Simulation summary

Within r2SCAN, an In atom (neighbours O at 2.05, 2.13, 2.13, 2.28 and 2.28 Å; nearest metal In at 3.21 Å; 5.41 Å from the defect) at an O vacancy (charge +1; the missing O was bonded to 3 In; nearest metals In at 1.9 Å, In at 2.0 Å, In at 2.9 Å, In at 3.6 Å and In at 3.7 Å) in am-In₂O₃ (remark: a learned potential made the glass; it may ionize in a larger cell; this form is never the stable one in HSE06) is found to have a s-channel spin population in the atom's projector augmented-wave sphere of 0.003 electrons, an α minus β p-electron population in the atom's PAW sphere of 0.001 electrons and a d spin density integrated over the atom's PAW sphere of 0.000 electrons.
A Ga atom (neighbours O at 1.84, 1.89, 1.90 and 1.90 Å; nearest metal Ga at 3.18 Å; 4.49 Å from the defect) at an O vacancy (charge +1; the missing O was bonded to 4 Ga; nearest metals Ga at 1.8 Å, Ga at 2.2 Å, Ga at 2.2 Å, Ga at 2.3 Å and Ga at 3.4 Å) in am-Ga₂O₃ was studied in LAK on r2SCAN geometries (remark: a learned potential made the glass; this form is never the stable one in HSE06), where its s-channel spin population in the atom's projector augmented-wave sphere equals 0.002 electrons, its α minus β p-electron population in the atom's PAW sphere equals 0.002 electrons and its d spin density integrated over the atom's PAW sphere equals 0.001 electrons.